DFT results

Crystal	Space group	Theory	Result	observed
Ta₂Ru₅AlB₂	P4/mbm	DFT (r2SCAN)	electrons per atom (filled shells, Ta 5d) 3.7; band centre from the Fermi level (filled shells, Ta 5d) -2.98 eV; electrons per atom (filled shells, Ru 4d) 7.3; band centre from the Fermi level (filled shells, Ru 4d) -2.92 eV; electrons per atom (filled shells, Al 3p) 2.2; band centre from the Fermi level (filled shells, Al 3p) -3.45 eV	-
Mn2GeI6	P-31m	r²SCAN+U+rVV10	sizes of spin moments (with spin-orbit coupling, Mn) 4.62 μB	-
V₆InGe	Pm3̄	DFT (r2SCAN)	states at the Fermi level per eV per atom of its element (V 3d) 0.99; states at the Fermi level per eV per atom of its element (In 5s) 0.020; states at the Fermi level per eV per atom of its element (In 5p) 0.33; states at the Fermi level per eV per atom of its element (Ge 4s) 0.026; states at the Fermi level per eV per atom of its element (Ge 4p) 0.16	-
Zr₅ZnSi₃	P6₃/mcm	DFT (r2SCAN)	plasma frequency 2.97 eV; rms Fermi velocity 2.79 ×10⁵ m/s; resistivity times mean free path 17.7 ×10⁻¹⁶ Ω m²; lowest plasma frequency 1.99 eV; highest plasma frequency 4.31 eV; resistivity times mean free path along best axis 9.38 ×10⁻¹⁶ Ω m²	-
MgGaF₆	Fm3̄m	DFT (r2SCAN)	colour CIELAB (L*) 2; colour CIELAB (a*) 8; colour CIELAB (b*) -7; colour CIELAB (C*) 11	-
lead selenide	I4/mmm	hybrid DFT (HSE06)	calculated band gap 1.00 eV	PbSe (NaCl type, Fm-3m): band gap 0.26 eV (at L)
Mg2CoH5	I4mm	r²SCAN shifted to the HSE06 gap	refractive index at long wavelengths 2.44; electronic permittivity 5.96; refractive index at 589 nm 2.67; birefringence at long wavelengths 0.303; birefringence at 589 nm 0.494; onset of direct absorption at 1 per μm 2.65 eV	-
La2Pd3AgSb4	P-4m2	DFT (r2SCAN)	states at the Fermi level per eV per atom of its element (La 5d) 0.40; states at the Fermi level per eV per atom of its element (La 4f) 0.13; states at the Fermi level per eV per atom of its element (Pd 4d) 0.25; states at the Fermi level per eV per atom of its element (Ag 4d) 0.059; states at the Fermi level per eV per atom of its element (Sb 5s) 0.036; states at the Fermi level per eV per atom of its element (Sb 5p) 0.34	-